First-principles data

formula  symmetry  case  theory  atomic volume [Å3/atom]
Zr₂V₃W₄Mo  No. 35  uniaxial [010] strain of +3%  r²SCAN  16.3
Hf2SnGeO8  Immm  +0.5% biaxial strain in the (100) plane  PET-OMAD-S+D3(BJ) (machine-learned potential)  11.5
TaNb2V3N6  Pm  -2% uniaxial strain along [010]  GGA-PBEsol  9.5
In₄Ga₂N₃As₃  No. 8  -  PET-OMAD-S (machine-learned potential)  19.5